KZnF3(100) [Pm-3m] with a TiGa3(001) [I4/mmm] overlayer / r²SCAN+rVV10 (remark: this method failed a lab check: work of separation) / ideal work of separation 1.01 J/m²
Amm2 BaTiO3(100) on P63/mmc WS2(0001) / r²SCAN+rVV10 with HSE06 band edges / valence band step from WS2 to BaTiO3 -0.157 eV / conduction band step from WS2 to BaTiO3 1.85 eV